Simulation summary

| formula | symmetry | case | functional | result |
|---|---|---|---|---|
| Ruddlesden–Popper O7Sr3V2 | No. 139 | +3.6% uniaxial strain along [100] | DFT-PBEsol | density of states within about 0.4 eV of the Fermi level 0.324 states/eV per atom; largest spin moment on one atom 0.000 μB |
| RbMnC3N3 | Fm-3m | - | DFT (LDA) | density of states within about 0.4 eV of the Fermi level 0.245 states/eV per atom; spin polarisation near the Fermi level -80.72 %; largest spin moment on one atom 1.379 μB |